DFT results

crystal	space group	system	functional	remark	result
OsAl	Pm$\bar{3}$m	vacancy-mediated migration of rhenium, Re_Os + V_Os start, lowest-energy pair with Re on the Al site, rich limits from the elemental phases or spontaneous vacancy formation, competing phases ignored	optB86b-vdW on r²SCAN geometries	the same calculation in r2SCAN missed its lab check; an upper bound; diffusion in real samples may be far faster	diffusion activation energy at the equilibrium vacancy concentration under Os-rich conditions 4.07 eV; diffusion activation energy at the equilibrium vacancy concentration under Al-rich conditions 3.34 eV
HfC	Fm$\bar{3}$m	vacancy-mediated migration of cobalt, Hf-site species + V_Hf pair, chemical-potential range cut off by elemental precipitation or spontaneous vacancies, stability against other compounds not imposed	RPBE on r²SCAN geometries	the same calculation in r2SCAN missed its lab check; a lower path may be missing; diffusion in real samples may be far faster	diffusion activation energy at the equilibrium vacancy concentration under Hf-rich conditions 9.63 eV; diffusion activation energy at the equilibrium vacancy concentration under C-rich conditions 8.51 eV
RuTi	Pm$\bar{3}$m	vacancy-mediated migration of germanium, Ti-site species + V_Ti pair, chemical-potential range cut off by elemental precipitation or spontaneous vacancies, stability against other compounds not imposed	r2SCAN	this method missed its lab check; an upper bound; diffusion in real samples may be far faster	diffusion activation energy at the equilibrium vacancy concentration under Ru-rich conditions 4.84 eV; diffusion activation energy at the equilibrium vacancy concentration under Ti-rich conditions 6.54 eV